Calculated properties

Task: estimate the r²SCAN result for LiSb3O8 [P21/c].
Answer: calculated smallest direct gap 1.97 eV and calculated band gap with SOC 1.97 eV

Task: estimate the r2SCAN+rVV10 result for Rb$_5$ClF$_4$ [C2/m].
Answer: calculated smallest direct gap 5.62 eV

Task: estimate the r²SCAN result for CaIn$_2$SnO$_6$ [R3].
Answer: calculated smallest direct gap 2.51 eV and calculated band gap with SOC 2.40 eV

Q: What does r²SCAN give for K2TiSi3O9 [R3]?
A: The calculated smallest direct gap is 4.02 eV.

Q: What does HSE06 give for AgBi2PuO8 [C2/m]?
A: The calculated smallest direct gap is 0.65 eV.

Task: estimate the HSE06 result for Tl₃La₂USe₆ [C2/m].
Answer: calculated smallest direct gap 1.61 eV

Task: estimate the HSE06 result for MgFe2NbO6 [P1].
Answer: calculated smallest direct gap 2.86 eV

Q: What does HSE06 give for Au$_3$(AsF$_6$)$_2$F$_6$ [P2$_1$/c]?
A: The calculated smallest direct gap is 2.72 eV and the calculated band gap with SOC is 2.56 eV.